- Sr<sub>6</sub>Bi<sub>3</sub>O (Cmc2<sub>1</sub>, No. 36): r2SCAN+rVV10 energy of formation -1.4 eV per atom
- V5Cu4Si4 (I4/m): r2SCAN meta-GGA energy of formation -0.4 eV per atom
- La<sub>4</sub>SeS<sub>5</sub> (Immm, No. 71): r2SCAN+rVV10 energy of formation -2.4 eV per atom
- CsDyVBr<sub>6</sub> (P312, No. 149): r2SCAN+U+rVV10 energy of formation -1.8 eV per atom
- In<sub>5</sub>Ga<sub>6</sub>Sn (C2/m, No. 12): r2SCAN meta-GGA energy of formation 0.1 eV per atom
- Mn<sub>2</sub>Ni<sub>3</sub>IrGa<sub>2</sub> (P-4m2, No. 115): r2SCAN meta-GGA energy of formation -0.4 eV per atom
- PuTiO<sub>5</sub> (C2/m, No. 12): r2SCAN+U energy of formation -2.8 eV per atom
- Zr<sub>2</sub>Be<sub>2</sub>Tl (Cmmm, No. 65): r2SCAN meta-GGA energy of formation -0.3 eV per atom
- Mg<sub>7</sub>In<sub>2</sub> (P-31m, No. 162): r2SCAN meta-GGA energy of formation 0.0 eV per atom
- LuAlCO (P6<sub>3</sub>mc, No. 186): r2SCAN meta-GGA energy of formation -1.9 eV per atom
- BaMg2Pt (Cmcm): r2SCAN meta-GGA energy of formation -0.6 eV per atom
- Br3Cl (P-1): r2SCAN+rVV10 energy of formation 0.0 eV per atom
- Tl<sub>2</sub>SnGeCl<sub>6</sub> (Cm, No. 8): r2SCAN+rVV10 energy of formation -1.1 eV per atom
- Y<sub>2</sub>Au<sub>4</sub>Zn<sub>3</sub> (Cmce, No. 64): r2SCAN meta-GGA energy of formation -0.6 eV per atom
- PuMoF<sub>6</sub> (C2/m, No. 12): r2SCAN+U energy of formation -3.4 eV per atom
- Sr<sub>3</sub>Au<sub>3</sub>Si (C2/m, No. 12): r2SCAN meta-GGA energy of formation -0.7 eV per atom
- Li<sub>3</sub>CeNp<sub>2</sub>Se<sub>6</sub> (C2/m, No. 12): r2SCAN meta-GGA energy of formation -1.8 eV per atom
- SmNpN<sub>2</sub>Te (P2<sub>1</sub>/m, No. 11): r2SCAN meta-GGA energy of formation -1.7 eV per atom
- Tl<sub>3</sub>PuCl<sub>6</sub> (P2<sub>1</sub>/c, No. 14): r2SCAN+rVV10 energy of formation -1.7 eV per atom
- Tl<sub>2</sub>PoBr<sub>6</sub> (P2<sub>1</sub>/c, No. 14): r2SCAN+rVV10 energy of formation -0.8 eV per atom
- KZrPS5 (C2/m): r2SCAN+rVV10 energy of formation -1.2 eV per atom
- MgIn<sub>6</sub>Bi (C2/m, No. 12): r2SCAN meta-GGA energy of formation 0.0 eV per atom
- Ba<sub>2</sub>Ag<sub>2</sub>Sn (C2/c, No. 15): r2SCAN meta-GGA energy of formation -0.5 eV per atom
- ZnScF<sub>5</sub> (C2/c, No. 15): r2SCAN meta-GGA energy of formation -3.5 eV per atom
- NbAlB<sub>4</sub> (Immm, No. 71): r2SCAN meta-GGA energy of formation -0.4 eV per atom
- KAsSeO6 (P312): r2SCAN meta-GGA energy of formation -1.2 eV per atom
- TlScSe<sub>4</sub> (P4/nbm, No. 125): r2SCAN+rVV10 energy of formation -0.9 eV per atom
- Cs<sub>2</sub>UCd<sub>2</sub>As<sub>4</sub> (C2/m, No. 12): r2SCAN+rVV10 energy of formation -0.6 eV per atom
- Ag2CuTaS4 (Pmn21): r2SCAN meta-GGA energy of formation -0.6 eV per atom
- BaPt<sub>4</sub>Si<sub>4</sub> (I4/m, No. 87): r2SCAN meta-GGA energy of formation -0.9 eV per atom
- LiTlFeBr4 (I-4): r2SCAN+U+rVV10 energy of formation -1.1 eV per atom
- Ag<sub>2</sub>RhV<sub>2</sub>S<sub>6</sub> (P-1, No. 2): r2SCAN meta-GGA energy of formation -0.7 eV per atom